Calculated properties

## spinel MnSc2Se4
PBEsol results
remark: doubtful: it includes the strain energy of another functional's geometry
formation energy from the elements: -1.29 eV per atom

## trigonal AlCuAg2 in P3m1, no. 156, using the Ag2CuSn cell parameters
PBE results
density of states within about 0.2 eV of the Fermi energy: 0.330 states/eV per atom
mean Fermi velocity ⟨v_F⟩: 7.605 10⁵ m/s